Calculated properties

Q: What does DFT-LDA give for Sc6AlSn [P4/mmm]?
A: The density of states within about 0.2 eV of the Fermi level is 1.698 states/eV per atom.

Q: What does DFT (r2SCAN) give for La2Y3PdPt [P-1]?
A: The volume is 28.5 Å³ per atom.

Q: What does DFT-LDA give for Cs2NaRhF6 [Fm-3m]?
A: The volume is 15.3 Å³ per atom.

Q: What does DFT (r2SCAN) give for lithium monoboride [P6_3/mmc]?
A: The calculated band gap is 0.00 eV.

Task: estimate the GAM result for Ti2AgAl3 [P63/mmc].
Answer: density of states within about 0.4 eV of the Fermi level 0.854 states/eV per atom, spin polarisation near the Fermi level -5.84 % and largest spin moment on one atom 0.251 μB

Task: estimate the SevenNet-0 (machine-learned potential) result for SrHOI [P6_3mc].
Answer: bulk modulus 31 GPa

Task: estimate the hybrid DFT (HSE06) result for CuAg2NbS3Te [Cm] (Cm order with 67% unlike pairs).
Answer: lattice constant a 8.473 Å, lattice constant b 8.900 Å, lattice constant c 5.741 Å, density 4.581 g/cm³ and mean distance to the nearest neighbour 2.403 Å

Task: estimate the SevenNet-l3i5+D3(BJ) (machine-learned potential) result for ScInAl2O6 [P-3m1].
Answer: energy of formation -2.85 eV per atom